DFT results

Within LAK on r2SCAN geometries, an O atom (bonded to 2 In, 1 Ga and 1 Zn; 3.98 Å from the defect) at interstitial H (charge -1; as H on metal; nearest metals In at 1.8 Å, In at 1.9 Å, In at 2.6 Å, Zn at 3.2 Å and In at 3.6 Å) in amorphous InGaZnO4 (cooled at 270 K/ps) (remark: such values missed their lab check; a learned potential made the glass; usually not the lowest form at this charge) is found to have a ¹⁷O NMR quadrupolar coupling parameter C_Q of -3.26 MHz.